Computed values

HSE06 (relaxed in HSE06) gives an interstitial O₂ molecule in 3:1:1 amorphous In-Ga-Zn oxide (ratio In:Ga:Zn) (relative to O₂ gas with EF at the conduction band minimum, for a void-adjacent site whose q = 0 configuration is triplet O₂ with neither O metal-bound) (remark: a learned potential made the glass; not checked against measurements, and a related check on crystals missed; without dispersion; one site in one model) a charged-state formation energy (q = 0) of 0.79 eV, a charged-state formation energy (q = -1) of 0.72 eV and a charged-state formation energy (q = -2) of 0.69 eV. rev-vdW-DF2 predicts that the bond-breaking step that turns adsorbed COOH into adsorbed CO₂ plus hydrogen adatom on Al/Ni-terminated NiAl(110) has an O-H bond length in the transition state (breaking bond) of 1.27 angstrom, a rigid-slab imaginary frequency at the first-order saddle point, given as a positive number of 1299 cm⁻¹, a q_Bader(ads) at the TS of -1.26 e and an E_ZPE(TS) − E_ZPE(IS) of -0.21 eV. ωB97M-V//ωB97X-D3(BJ) gives the gas-phase dissociation Si(NMe2)(OMe)3 → Si(NMe2)(OMe)2 + OCH3 (remark: not checked against measurements) a bond dissociation energy at 0 K of 5.29 eV. scalar-relativistic r2SCAN predicts that a free pair of neutral palladium and tungsten atoms (different orbitals for different spins, lowest state found) has a net number of unpaired spins at a separation of 1.5 Å of 2, a net number of unpaired spins at a separation of 1.6 Å of 4, a net number of unpaired spins at a separation of 1.8 Å of 4, a net number of unpaired spins at a separation of 2 Å of 4 and a net number of unpaired spins at a separation of 2.2 Å of 4. r2SCAN+rVV10//rev-vdW-DF2 gives an adlayer of atomic H on Si-terminated MnP-type RhSi(011) (axes b < a < c) (1.58 nm² cell) (remark: not checked against measurements; at best metastable in rev-vdW-DF2) an average formation energy per adsorbed species at 20.2 per square nanometre, relative to H₂ in the gas phase of -0.15 eV. DFT (r2SCAN) gives δ-Ni₃Ta (r2SCAN-optimized geometry with lattice parameters a < c < b) a ⟨vF⟩ of 3.53 ×10⁵ m/s. DFT (r2SCAN) predicts that N on O's site next to Na on Mg's site in MgO in Fm-3m (charge +3, C1 symmetry, local vibrational mode: the 2nd highest of 3, an asymmetric O-N-O stretch) (remark: its lab check passed, but had no case like this) has a harmonic ¹⁴N → ¹⁵N isotope shift for the defect N atom of -14.5 cm⁻¹. DFT (r2SCAN) gives V_N near the Si₃N₄/Al₀.₂₅Ga₀.₇₅N interface on the polar faces of Al₀.₂₅Ga₀.₇₅N (1.5 Å into the amorphous Si3N4 from interface 1, the metal face, (0001), of Al0.25Ga0.75N against Si3N4, total charge +2, reaction: H in the N vacancy → the vacancy + H on a nearby anion) (remark: one path at one site in one model; not checked against measurements) a barrier for the forward reaction of 1.39 eV, a reverse barrier of 2.24 eV and a reaction energy of -0.84 eV. r2SCAN+rVV10 gives a CoAl(001)/KNbO₃(001)/CoAl(001) capacitor (P4mm film, Co-terminated electrodes) under short-circuit boundary conditions (thickness 17 cation planes, terminated by NbO₂, CoAl in the CsCl structure strained to match the ferroelectric, abrupt junctions, single-domain state) (remark: not checked against measurements; sensitive to the k-mesh; carriers spilled into the film in r2SCAN+rVV10, so barriers and fields reflect a pinned band edge, not the interface) a D at the film center of 23.0 μC/cm2. r2SCAN-D4/SMD//B3LYP-D4 gives Si–Si bond cleavage in the silicon cluster model SiH₃-SiH₃ by HF in water (1 M etchant, 3 more waters treated explicitly, associative channel) (remark: this method missed its lab check) a Δ‡G at 25 °C (greatest increase from the reactants or any preceding local minimum) of 104.2 kJ/mol and a log10 k (Eyring, per bond, k in s⁻¹, 25 °C, 1 M etchant) of -5.5. r2SCAN+rVV10 predicts that the etch step (*Si)SiH3 → *SiH + SiH2(g) (SiH2 leaving) on Si(111) covered by 1 ML H (one per top Si atom) (1.15 nm² slab cell) (remark: this method missed its lab check on barriers; a structure isn't fully relaxed; no saddle was found) has a reaction barrier of 2.99 eV. r2SCAN+rVV10 predicts that the reaction B-N + H2O → B-OH + H-N of one molecule with one B-N bond in amorphous SiBCN with 8% H (modelled as Si28B24N54C8H10) (at one 1.49 Å bond picked as typical, with the attacked B bonded to 2 N and 1 C, and the leaving N to 1 B and 2 Si at angles of 104° and 129° to the bond) (remark: this method missed its lab check on reaction energies; the glass is a bond-switching model; this glass's gap and easiest reactions may be those of defects) has a ΔE_rxn (vs. free molecule + empty glass, negative = favourable) of -0.81 eV. rev-vdW-DF2//r2SCAN+rVV10 gives the reaction HfCl4 → HfCl3* + Cl* at a full inhibitor layer of aniline (bound by aniline + OH* → C6H6N* + H2O; 4.2 per nm²), less one molecule per cell, on Cu2O(100) with 5.6 bridging OH per nm² (a model of copper's native oxide) (1.43 nm² cell) (remark: not checked against measurements) a final-state energy with products adsorbed, relative to reactants at infinite separation of -1.55 eV. ωB97X-D3(BJ) predicts that gaseous Ru(C2H4) (name: (ethylene)ruthenium) has a center-to-ligand Ru-C separation of 2.046 angstrom. LAK on r2SCAN geometries predicts that a Zn atom (bonded to 4 O; 3.92 Å from the defect) at an O vacancy holding one H (charge -1; as H on metal; the missing O was bonded to 1 In, 2 Ga and 1 Zn; nearest metals Zn at 1.5 Å, Ga at 1.8 Å, Ga at 2.1 Å, Zn at 2.6 Å and In at 3.6 Å) in amorphous In-Ga-Zn oxide (In:Ga:Zn = 2:3:1) (remark: such values missed their lab check; a learned potential made the glass; metals trap two of the electrons, and in HSE06 such forms are almost never as stable as charge +1) has a ⁶⁷Zn NMR quadrupolar coupling parameter C_Q of 18.1 MHz. ωB97M-V/SMD//B3LYP-D4 gives the aqueous cleavage of the Si-Si bond of SiH2-SiH2 in the ring SiH2(SiH2)3 (a cluster model of amorphous silicon) by HF (3 added explicit waters, c(etchant) = 1 mol/L, associative path instead of the lowest path located) (remark: this method missed its lab check) a Δ‡G at 25 °C (greatest increase from the reactants or any preceding local minimum) of 82.0 kJ/mol. LAK ΔSCF on r2SCAN geometries gives a Zn atom (neighbours O at 1.88, 2.02 and 2.27 Å; H at 1.57 Å; nearest metal Zn at 3.11 Å; 1.57 Å from the defect) at an O vacancy holding two H (charge 0; as two H on metals; the missing O was bonded to 1 Ga and 3 Zn; nearest metals Ga at 1.8 Å, Zn at 2.0 Å, Zn at 2.2 Å, Zn at 2.2 Å and Ga at 3.0 Å) in amorphous multicomponent oxide with In, Ga and Zn cations in a mole ratio of 1:3:2 (remark: not checked against measurements; a learned potential made the glass) a Zn 2p chemical shift in binding energy, referenced to the average of all Zn sites in the defect-free film of 0.19 eV. binary-encounter-Bethe (BEB) theory on Hartree-Fock orbitals with an ωB97M-V threshold predicts that gaseous V(iPr)Cl3 (name: trichloro(isopropyl)vanadium) (remark: not checked against measurements; Hartree-Fock's electronic state may differ from DFT's) has a total EI cross section (70 eV) of 20.2 Å², a total EI cross section (100 eV) of 19.6 Å², a total EI cross section (200 eV) of 15.5 Å², a total EI cross section (500 eV) of 9.11 Å² and a total EI cross section (1000 eV) of 5.52 Å². DFT (r2SCAN) predicts that TiC in Fm3̄m has a mean net atomic charge of Ti from Bader (QTAIM) analysis of 1.76 e and a mean net atomic charge of C from Bader (QTAIM) analysis of -1.76 e. HSE06 on r2SCAN+rVV10 geometries gives tetragonal (P42/nmc) Hf0.5Zr0.5O2 with Er on 6.25% of the cation sites and compensating vacancies on 1.56% of the O sites (clamped to the polar phase's (001) plane at +2% biaxial strain, in its own lowest orientation, one quasi-random Hf15Zr15Er2O63 cell) (remark: not checked against measurements; the tetragonal cell is distorted, and is tetragonal only on average; 4f levels left out) a calculated electronic band gap (counting any defect levels) of 5.63 eV. HSE06-D3//r2SCAN+rVV10 predicts that HF adsorbed on Ge(111), with one H on each top Ge atom (coverage 0.80 per nm², intact) (remark: not checked against measurements) has an adsorbate binding energy Eb (more negative = stronger binding) of -0.14 eV. transition-state theory on optB88-vdW//r2SCAN+rVV10 predicts that the reaction OH* + aniline → NHPh* + H2O on hydroxylated (0001) face of hexagonal La₂O₃ at an areal OH density of 10.0 nm⁻² (lateral cell area 1.20 nm², under 10 Pa of gas) (remark: r2SCAN+rVV10 missed its lab check on sticking probabilities; includes a rearrangement of the surface; the slab has a lower form; the surface has many forms, and lower ones may exist) has a log10 of net reaction events per site per second at 150 °C, disregarding competing reactions of -3.7, a log10 of net reaction events per site per second at 250 °C, disregarding competing reactions of -2.4, a log10 of net reaction events per site per second at 350 °C, disregarding competing reactions of -1.6 and a log10 of net reaction events per site per second at 450 °C, disregarding competing reactions of -0.9. rev-vdW-DF2 predicts that CHC on the Al-terminated (110) surface of Al₃Ti (remark: this method missed its lab check) has a reaction energy of formation from gaseous CH₄ and gaseous H₂ of 2.94 eV. DFT-PBEsol gives Ir_5 supported on hydroxylated α-Al₂O₃ (0001) with 15.3 bridging OH/nm² (unreacted with the surface) (remark: the same calculation in r2SCAN+rVV10 missed its lab check; the flat form isn't level) an energy of the heaped or upright form less the flat-lying form of -1.40 eV.